Simulation summary

Task: estimate the PBE+D3(BJ) result for AlB<sub>5</sub>N<sub>6</sub> (No. 155) (under biaxial strain of +2% in the (0001) plane).
Answer: hole effective mass (harmonic mean over directions) 1.028 m_e, E<sub>strain</sub> 22.34 meV/atom and mean in-plane normal stress in the tension-positive convention 18.02 GPa

Task: estimate the GLLB-SC result for GeSi<sub>2</sub>O<sub>6</sub> (No. 21) (remark: doubtful).
Answer: hole effective mass (harmonic mean over directions) 4.166 m_e

Q: What does r2SCAN give for Pb<sub>2</sub>HfTiO<sub>6</sub> (No. 225) (under biaxial strain of -1% in the (001) plane)?
A: The hole effective mass (harmonic mean over directions) is 0.461 m_e, the E<sub>strain</sub> is 3.320 meV/atom and the mean in-plane normal stress in the tension-positive convention is -3.897 GPa.

Task: estimate the PBE result for Sc4InAl3N8 (C2/m) (+1% uniaxial strain along [100], other dimensions held).
Answer: hole effective mass (harmonic mean over directions) 0.454 m_e, E<sub>strain</sub> 1.031 meV/atom and uniaxial stress σ (positive in tension) 3.051 GPa